Calculated properties

## amorphous InGaZnO$_{4}$ (bare surface), recoil ejection of O from the surface, kick along the outward normal to the O atom, which has 2 O-Ga bonds to the surface and lies 0.38 Å below the highest atom, 1.16 nm² cell at 0 K, one trajectory after a recoil of 7.416 eV
r2SCAN molecular dynamics results
remark: a learned potential made the glass
normal kinetic energy of the O atom at 5.94 fs: 5.61 eV
normal kinetic energy of the O atom at 13.4 fs: 2.82 eV
normal kinetic energy of the O atom at 23.64 fs: 1.74 eV
normal kinetic energy of the O atom at 33.7 fs: 1.27 eV
normal kinetic energy of the O atom at 49.91 fs: 0.90 eV
normal kinetic energy of the O atom at 65.3 fs: 0.76 eV